NaGaPbO4 [I-4] by MS0 -> theoretical energy gap 1.69 eV
LiAlF4 [Cmmm] by LDA -> theoretical energy gap 7.46 eV
YPd6Ga [P4/mmm] by optB88-vdW -> theoretical energy gap 0.00 eV
Sn₄Zn₂S₃Se₃ [P3m1, No. 156] by HISS -> theoretical energy gap 1.03 eV